DFT results

Q: What does TASK give for an O vacancy in the near-interface region of amorphous Al2O3 on (001)-oriented bixbyite In2O3 (7.3 Å into the bixbyite In2O3 from interface 1, at a site bonded to 4 In) (remark: one site in one model; the same calculation in HSE06 missed its lab check)?
A: The charge-transition level (+1/0) above the valence band edge of bixbyite In2O3 is 2.22 eV.